* W_Al at the Σ5(210)[001] STGB in NiAl (CsCl structure), solute coverage of 5.45 nm⁻²: PBEsol + Landauer transport (remark: the same calculation in r2SCAN missed its lab check on pure metals' clean boundaries; may not be converged) added area-specific resistance vs. the undoped boundary 0.706 fΩ m², AR 1.49 fΩ m², 1 − T̄ (T̄ = mean electron transmission probability) 60.3 %, specific Landauer conductance (per unit area) 0.4052 ×10¹⁵ S/m²
* Ti at the Σ3 (111)[1-10] symmetric tilt grain boundary in bcc W, substituting for W, 2.87 solute atoms per nm²: r2SCAN + Landauer transport (remark: this method missed its lab check on pure metals' clean boundaries; the solute hardly binds there; the solute's site lies off the boundary plane; the functionals differ widely on the added resistance; may not be converged) added area-specific resistance vs. the undoped boundary -0.020 fΩ m², AR 1.45 fΩ m², 1 − T̄ (T̄ = mean electron transmission probability) 55.1 %, specific Landauer conductance (per unit area) 0.3792 ×10¹⁵ S/m²
* Mn substituting for Si at the (101) twin boundary in C54 TiSi<sub>2</sub>, 2.49 solute atoms nm⁻², cell setting with a shortest and c longest: PBEsol + Landauer transport (remark: the same calculation in r2SCAN missed its lab check on pure metals' clean boundaries; what a magnetic solute adds depends strongly on the functional; may not be converged) added area-specific resistance vs. the undoped boundary 0.228 fΩ m², AR 1.20 fΩ m², 1 − T̄ (T̄ = mean electron transmission probability) 43.5 %, specific Landauer conductance (per unit area) 0.3630 ×10¹⁵ S/m²
* Mo at the Σ9 (221)[1-10] symmetric tilt grain boundary in fcc Rh, dopant on Rh site, 1.15 dopant atoms/nm²: PBEsol + Landauer transport (remark: the same calculation in r2SCAN missed its lab check on pure metals' clean boundaries; may not be converged) added area-specific resistance vs. the undoped boundary 0.045 fΩ m², AR 0.453 fΩ m², 1 − T̄ (T̄ = mean electron transmission probability) 50.4 %, specific Landauer conductance (per unit area) 1.114 ×10¹⁵ S/m²